DFT results

compound, space group, system, functional, remark, formation energy [eV]
AlCa5Zn2, "Fmmm, no. 69", "neutral antisite aluminum on the zinc sublattice, supercell size: 32 atoms, reference: pure elements", vdW-DF3-opt2, doubtful: it includes the strain energy of another functional's geometry, 0.12
Au2Sn3, "P63/mmc, no. 194", "neutral tin monovacancy (4-fold site), Sn-rich limit, 40-atom supercell", MACE-MPA-0 (machine-learned potential), -, 0.54
MgS3TeZn3, "Pm, no. 6", "neutral zinc monovacancy (site 2 of 3), supercell size: 32 atoms, reference: pure elements", PET-OMat-S (machine-learned potential), -, 2.76
CeC3O6H3, "R3m, no. 160", "neutral interstitial lithium, supercell size: 26 atoms, reference: pure elements", MACE-MPA-0 (machine-learned potential), -, -1.01
Mg3MoO6, "R3, no. 146", "neutral molybdenum monovacancy, supercell size: 70 atoms, reference: pure elements", OFR2, doubtful: it includes the strain energy of another functional's geometry, 15.32
ordered Ga0.5Al0.5As, "P3m1, no. 156", "neutral aluminum monovacancy (site 2 of 3), supercell size: 36 atoms, reference: pure elements", LAK, doubtful: it includes the strain energy of another functional's geometry, 4.36
TaNb2ReS8, Imm2, "neutral S vacancy (site 2 of 4), 24-atom cell, from the pure elements", PET-OMAD-S (machine-learned potential), doubtful: it includes the strain energy of another functional's geometry, 2.73
H8CdC4N6S4, "P-1, no. 2", "neutral sulfur interstitial, supercell size: 46 atoms, reference: pure elements", r²SCAN+D3(BJ), -, 1.31